RPBE on rescaled rev-vdW-DF2 geometries run on P in-diffusion at Ni/Si-terminated NiSi(111), b < a < c, 1.3×10¹⁴ P atoms/cm², inward from the best on-surface site to the best site in the top 2.15 Å (remark: not checked against measurements; the saddle leads to a state with a displaced host atom) finished: E_a (overall, without ZPE) = 3.29 eV